formula, symmetry, system, method, result, expt.
GdSbTe₃, #160, -, HSE06+D3, "fractional four-phonon scattering rate Γ_4/Γ_tot of heat-carrying phonons at 300 K from the HSE06 Boltzmann transport equation (BTE) 5.8 %; phonon mean free path at 50% cumulative lattice thermal conductivity at 300 K (BTE, HSE06) 31.3 nm", -
TlNaS₃, #8, -, DFT-HSE06, computed smallest direct gap 2.12 eV, -
ZnTe, F-43m, temperature: 300, DFT-HSE06, "lattice thermal conductivity along the most conductive direction at 300 K from the Boltzmann transport equation with HSE06 17.32 W/(m·K); average lattice thermal conductivity without isotope scattering at 300 K from the Boltzmann transport equation using HSE06 17.97 W/(m·K); fractional four-phonon scattering rate Γ_4/Γ_tot of heat-carrying phonons at 300 K from the HSE06 Boltzmann transport equation (BTE) 19.1 %; phonon mean free path at 50% cumulative lattice thermal conductivity at 300 K (BTE, HSE06) 345.0 nm; a-axis lattice thermal conductivity at 300 K (BTE, HSE06) 17.32 W/(m·K); κ_lat along the b axis at 300 K from the phonon Boltzmann equation in HSE06 17.32 W/(m·K)", "thermal conductivity 0.18 W/(cm K), or 18 W/(m K) (cubic, 300 K)"
V2In, I4/mmm, -, r2SCAN+rVV10, G 74 GPa; Young's modulus (Y) 175 GPa, -